Computed values

Mg4LaCd (P4/mmm, #123) by r²SCAN+rVV10 → formation energy -0.09 eV per atom
YRu6P4 (P-6m2, #187) by MS-B86bl → formation energy -0.76 eV per atom
RbLiZnO2 (P3m1, #156) by PET-OMAD-S (machine-learned potential) → lowest optical phonon at the zone centre (negative if imaginary) 86.51 cm⁻¹, mean lattice thermal conductivity at 300 K 4.926 W/(m K), lattice thermal conductivity across the c axis at 300 K 5.473 W/(m K), lattice thermal conductivity along the c axis at 300 K 3.831 W/(m K), mean lattice thermal conductivity at 300 K with a single isotope of each element 4.991 W/(m K)
ScAl2N3 (Imm2, #44) by HSE06 → calculated band gap 3.77 eV